## ordered CaS0.8Se0.2 in C2/m, (010) surface plane, 4.0-Å-thick slab
PBEsol+D3 results
remark: doubtful: it includes the strain energy of another functional's geometry
surface energy: 1.01 J/m2

## RuPdGa2 in P4/mmm, (110) surface, 6.5 Å film
r2SCAN meta-GGA results
surface energy: 1.43 J/m2

## BiTaO4 in Cm, (010) surface plane, 5.9-Å-thick slab
PET-OMAD-S (machine-learned potential) results
surface energy: 0.51 J/m2

## AgCuAu2Sn2 in Immm, (001) surface plane, 13.5-Å-thick slab
rev-vdW-DF2 results
surface energy: 0.71 J/m2

## ZnAl3 in P4/mmm, (110) surface plane, 8.0-Å-thick slab
WC results
remark: doubtful: it includes the strain energy of another functional's geometry
surface energy: 1.04 J/m2

## Sc3RhNi2 in P4/mmm, (110) surface plane, 4.4-Å-thick slab
DFT-LDA results
remark: doubtful: it includes the strain energy of another functional's geometry
surface energy: 1.68 J/m2

## IrNi5 in Amm2, (010) surface, 3.8 Å film
HSE06 hybrid DFT results
remark: doubtful: it includes the strain energy of another functional's geometry
surface energy: 1.96 J/m2

## MgInBi in Pnma, (001) surface plane, 12.8-Å-thick slab
DFT (PBEsol) results
surface energy: 0.64 J/m2

## Cu4Zn3Al2 in P-3m1, (10-10) surface plane, 3.6-Å-thick slab
r2SCAN meta-GGA results
surface energy: 1.46 J/m2

## HfPdNiAl in P-6m2, (11-20) surface, 4.1 Å film
DFT (PBEsol) results
surface energy: 2.01 J/m2

## anti-PbCl2-type Rb2Te, (010) surface plane, 8.2-Å-thick slab
optB88-vdW results
remark: doubtful: it includes the strain energy of another functional's geometry
surface energy: 0.33 J/m2

## ordered Mg0.4Cd0.6Se0.4Te0.6 in Imm2, (010) surface plane, 8.9-Å-thick slab
mBEEF results
remark: doubtful: it includes the strain energy of another functional's geometry
surface energy: 0.30 J/m2

## Hf4MnRh3 in P4/mmm, (110) surface plane, 11.4-Å-thick slab
r2SCAN meta-GGA results
surface energy: 1.92 J/m2

## SrZnSn2 in P2_1/m, (010) surface plane, 11.3-Å-thick slab
r2SCAN meta-GGA results
remark: doubtful: the reference from which the result counts may be unsound
surface energy: 0.61 J/m2

## ZrIrCu in Cmcm, (100) surface plane, 8.4-Å-thick slab
DFT-LDA results
remark: doubtful: it includes the strain energy of another functional's geometry
surface energy: 2.55 J/m2

## Ga2GeTe in I-42d, (110) surface, 16.8 Å film
r2SCAN meta-GGA results
surface energy: 0.61 J/m2